| crystal | space group | functional | r2SCAN gap without the coupling [eV] |
|---|---|---|---|
| Ba4ZrTi3O12 | R-3m | r²SCAN | 2.55 |